Simulation summary

GGA-PBEsol gives diffusion of the Al self-interstitial along the coincidence interface of Al3Sc(111) with N-terminated TiN(111) (1:4 coincidence cell, rotation angle 0°, TiN strained by -3.4% and -3.4%) (remark: the same calculation in r2SCAN missed its lab check; an idealized interface) a segregation energy relative to the same defect in bulk Al₃Sc (negative = favourable) of -0.59 eV.
r²SCAN gives diffusion of the Al self-interstitial along the Σ5 (210)[001] symmetric tilt grain boundary in L12 Al3Sc (remark: not checked against measurements) a segregation energy relative to the same defect in bulk Al₃Sc (negative = favourable) of -2.58 eV.
GGA-PBEsol gives diffusion of the Al self-interstitial along the coincidence interface of Al3Sc(111) with Ta-terminated WC-type TaN(0001) (1:4 coincidence cell, rotation angle 0°, TaN strained by -1.6% and -1.6%) (remark: the same calculation in r2SCAN missed its lab check; an idealized interface) a segregation energy relative to the same defect in bulk Al₃Sc (negative = favourable) of -0.98 eV.